Calculated properties

Crystal; Case; Method; Remark; Net Ir growth per cycle (400 °C) [atoms/nm²]
thermal ALD of Ir on Ir(111) from IrCp(CO)2, then O2, then CH3OH; doses: 10 Pa for 2 s then 100 Pa for 10 s then 100 Pa for 10 s, with 5 s purges; a mean-field microkinetic model on r²SCAN+rVV10//rev-vdW-DF2 (worse than guessing on published processes); "this model missed its lab check; the precursor already loosens a ligand as it lands; the model has no sink for the precursor's carbon, so any that stays limits growth; no growth of Ir; that may be false, as this functional puts deposition too far uphill"; 0.019